DFT results

| Crystal | Space group | System | Theory | Calculated band gap [eV] |
|---|---|---|---|---|
| RbMgSbBr6 | P312 | - | PBEsol | 3.0 |
| monoclinic Mg2 N3 Ta1 | C2/c, #15 | - | vdW-DF-C09 | 1.6 |
| trigonal C2 P2 Ti1 V3 | P3m1, #156 | - | PBEsol | 0.0 |
| orthorhombic Hf1 Se5 | Cmcm, #63 | 2D sheet, layer count 2 | LDA | 0.0 |
| Cd2ZnS2Te | P3m1 | (11-20) surface, 4.1 Å film | vdW-DF2 | 2.0 |
| orthorhombic Al3 As2 Ga1 P2 | Amm2, #38 | - | LC-ωPBE | 6.2 |
| trigonal N1 O1 Ti6 (10-11) | P-31c, #163 | t_film = 8.0 Å | HSE06 | 0.0 |
| Ir3Si | I4/mcm | (101) surface, 8.7 Å film | mBEEF | 0.0 |